dissociative ionization of gaseous BH2(NiPr2) into BH(NiPr2) + H⁺ + 2 e⁻ by electron impact / r²SCAN-D4//ωB97X-D3(BJ) (remark: not checked against measurements) / thermochemical threshold energy at 0 K: 17.87 eV
the gas-phase dissociative ionization e⁻ + FeCp(NH2) → FeCp⁺ + NH2 + 2 e⁻ / CCSD(T)//ωB97X-D3(BJ) (remark: not checked against measurements) / thermochemical threshold energy at 0 K: 10.40 eV
gas-phase ion-pair dissociation e⁻ + MoCl5(NiPr2) → MoCl4(NiPr2)⁺ + Cl⁻ + e⁻ / ωB97M-V//ωB97X-D3(BJ) (remark: not checked against measurements; spin-contaminated) / thermochemical threshold energy at 0 K: 5.63 eV
the gas-phase ion-pair formation e⁻ + Si(OMe)3(dmp) → Si(OMe)3⁻ + dmp⁺ (rearranged) + e⁻, dmp: 3-dimethylaminopropyl / PBE0-D3(BJ)//ωB97X-D3(BJ) (remark: not checked against measurements) / thermochemical threshold energy at 0 K: 7.58 eV
gas-phase dissociative electron attachment e⁻ + Zr(GeH3)(NMe2)3 → Zr(NMe2)3⁻ + GeH3 / B2GP-PLYP-D3(BJ)//ωB97X-D3(BJ) (remark: not checked against measurements) / thermochemical threshold energy at 0 K: 2.88 eV
gas-phase dissociative ionization e⁻ + W(CO)4(PMe3) → W(CO)4 + PMe3⁺ + 2 e⁻ / r²SCAN-D4//ωB97X-D3(BJ) (remark: not checked against measurements) / thermochemical threshold energy at 0 K: 9.75 eV
the gas-phase dissociative ionization e⁻ + LaCl3(CO) → LaCl2(CO)⁺ + Cl + 2 e⁻ / ωB97M-V//ωB97X-D3(BJ) (remark: not checked against measurements) / thermochemical threshold energy at 0 K: 11.19 eV
gas-phase dissociative electron attachment e⁻ + Co(EtCp)(OH) → Co(EtCp) + OH⁻ / B2GP-PLYP-D3(BJ)//ωB97X-D3(BJ) (remark: not checked against measurements) / thermochemical threshold energy at 0 K: 2.20 eV
gas-phase ion-pair formation e⁻ + LaH(iPr)2 → La(iPr)2⁺ + H⁻ + e⁻ / r²SCAN-D4//ωB97X-D3(BJ) (remark: not checked against measurements) / thermochemical threshold energy at 0 K: 6.56 eV
gas-phase dissociative electron attachment e⁻ + C5Me5H → C10H15⁻ (SMILES [CH2]C1=C(C)C(C)C(C)=C1C) + H, parent molecule: pentamethylcyclopentadiene / CCSD(T)//ωB97X-D3(BJ) (remark: not checked against measurements) / thermochemical threshold energy at 0 K: 3.13 eV
gas-phase dissociative ionization e⁻ + Pt(CO)3(NMe3) → Pt(CO)3 + NMe3⁺ + 2 e⁻ / B2GP-PLYP-D3(BJ)//ωB97X-D3(BJ) (remark: not checked against measurements) / thermochemical threshold energy at 0 K: 8.26 eV
the gas-phase dissociative electron attachment e⁻ + InCl2(NC4H8) → InCl(NC4H8)⁻ + Cl, ligand: pyrrolidino / CCSD(T)//ωB97X-D3(BJ) (remark: not checked against measurements) / thermochemical threshold energy at 0 K: 1.11 eV
dissociative ionization of gaseous TaCl4Br into TaCl3Br + Cl⁺ + 2 e⁻ by electron impact / CCSD(T)//ωB97X-D3(BJ) (remark: not checked against measurements) / thermochemical threshold energy at 0 K: 16.48 eV
the gas-phase ion-pair formation e⁻ + Hf(NH2)2(NMe2) → Hf(NH2)2⁻ + NMe2⁺ (rearranged) + e⁻ / ωB97M-V//ωB97X-D3(BJ) (remark: not checked against measurements) / thermochemical threshold energy at 0 K: 9.41 eV
gas-phase dissociative electron attachment e⁻ + PdCpH → PdH⁻ + Cp / CCSD(T)//ωB97X-D3(BJ) (remark: not checked against measurements) / thermochemical threshold energy at 0 K: 0.91 eV
gas-phase SnF4⁺ production via e⁻ + SnF4(OH2) → SnF4⁺ + H2O + 2e⁻ / CCSD(T)//ωB97X-D3(BJ) (remark: not checked against measurements) / thermochemical threshold energy at 0 K: 15.05 eV